First-principles data

Cs2BaHgBr6 (P21/c)
functional: r²SCAN+rVV10
formation energy: -1.7 eV/atom

Cs$_{3}$ZnCl$_{5}$ (I4/mcm)
functional: r²SCAN+rVV10
formation energy: -2.1 eV/atom